First-principles data

PET-OMat-S (machine-learned potential) predicts that the L12 zirconium trialuminide(111) surface (space group Pm3̄m) (d_slab = 11.8 Å) has a specific surface energy of 1.09 J m⁻².

HSE03 predicts that the Ta₆Nb(100) surface (space group C2/m) (d_slab = 5.1 Å) (remark: doubtful: it includes the strain energy of another functional's geometry) has a specific surface energy of 2.77 J m⁻².

SOGGA predicts that the (112̄0) surface of diiron silicide (Fe₂Si) (space group P3̄m1) (d_slab = 3.9 Å) (remark: doubtful: it includes the strain energy of another functional's geometry) has a specific surface energy of 2.53 J m⁻².

r2SCAN gives the InAlBP₃(010) surface (space group Imm2) (d_slab = 5.5 Å) a specific surface energy of 0.92 J m⁻².

HSEsol gives the (010) surface of SrRhBi (space group P21/m) (6.8 Å film) (remark: doubtful: it includes the strain energy of another functional's geometry) a specific surface energy of 0.99 J m⁻².

EAM (force field) gives the Pt₅Cu(010) surface (space group Cmmm) (d_slab = 17.4 Å) a specific surface energy of 2.46 J m⁻².

r2SCAN predicts that the (100) surface of V3Ru5 (space group Pbam) (13.0 Å film) has a specific surface energy of 3.19 J m⁻².

HSE06 predicts that the ordered Mg₀.₅Hg₀.₅S(010) surface (space group Pmc2₁) (d_slab = 14.0 Å) has a specific surface energy of 0.21 J m⁻².

r2SCAN gives the BiMnSe₃(010) surface (space group P2₁/m) (d_slab = 3.6 Å) (remark: doubtful: it includes the strain energy of another functional's geometry) a specific surface energy of 0.18 J m⁻².

vdW-DF3-opt2 gives the In₃Ga₂P₄Sb(112̄0) surface (space group R3m) (d_slab = 4.1 Å) (remark: doubtful: it includes the strain energy of another functional's geometry) a specific surface energy of 0.51 J m⁻².

PET-OMat-S (machine-learned potential) predicts that the La₃Ni₂Ge₂(100) surface (space group Immm) (d_slab = 10.6 Å) has a specific surface energy of 0.97 J m⁻².

HSEsol gives the (110) surface of CuAuSn (space group F-43m) (8.6 Å film) (remark: doubtful: it includes the strain energy of another functional's geometry) a specific surface energy of 0.90 J m⁻².

HSE06 gives the alpha-diiron trioxide(112̄0) surface (d_slab = 9.4 Å) (remark: doubtful: it includes the strain energy of another functional's geometry) a specific surface energy of 2.45 J m⁻². In experiments on Fe2O3 (R-3c), the mean surface energy is 1.35 J/m² (300 K).

SevenNet-l3i5+D3(BJ) (machine-learned potential) gives the CsSnS₃(110) surface (space group P1̄) (d_slab = 7.2 Å) a specific surface energy of 0.24 J m⁻².

WC gives the ordered Hf₀.₅Zr₂.₅In₂(110) surface (space group P4/mmm) (d_slab = 8.8 Å) (remark: doubtful: it includes the strain energy of another functional's geometry) a specific surface energy of 1.51 J m⁻².

HSE06 gives the (100) surface of Rh3In (space group I4/mmm) (5.9 Å film) (remark: doubtful: it includes the strain energy of another functional's geometry) a specific surface energy of 2.05 J m⁻².

HSE06 gives the YAlSi₂(101̄1) surface (space group P3̄m1) (d_slab = 13.5 Å) (remark: doubtful: it includes the strain energy of another functional's geometry) a specific surface energy of 1.46 J m⁻².

MACE-MPA-0 (machine-learned potential) gives the La₃Pt₂NiZnSn₂(010) surface (space group Amm2) (d_slab = 12.9 Å) a specific surface energy of 0.86 J m⁻².

AM05 gives the (100) surface of Tl5Br4I (space group C2/m) (20.3 Å film) a specific surface energy of 0.16 J m⁻².

LDA predicts that the Zr₃Cu₄Al₂(100) surface (space group C2/m) (d_slab = 8.7 Å) (remark: doubtful: it includes the strain energy of another functional's geometry) has a specific surface energy of 2.04 J m⁻².

r2SCAN predicts that the MgCd₃STe₃(112̄0) surface (space group P3m1) (d_slab = 6.7 Å) has a specific surface energy of 0.27 J m⁻².

HSE06 predicts that the (100) surface of Sr4BiTe2Br (space group I4/mmm) (13.2 Å film) has a specific surface energy of 0.30 J m⁻².

HSE06 gives the Ba₂As(100) surface (space group I4/mmm) (d_slab = 9.8 Å) (remark: doubtful: it includes the strain energy of another functional's geometry) a specific surface energy of 0.23 J m⁻².

r2SCAN gives the (100) surface of SnSi4C (space group Imm2) (5.4 Å film) a specific surface energy of 1.01 J m⁻².